Calculated properties

| Compound | Symmetry | System | Functional | Displacement of Al from the lattice site [Å] |
|---|---|---|---|---|
| beta-Si3N4 | P63/m | Al on Si's site, charge -1 | r2SCAN | 0.03 |
| rutile GeO2 | P4_2/mnm, tetragonal | Al on the Ge site, q = -1 | r2SCAN | 0.00 |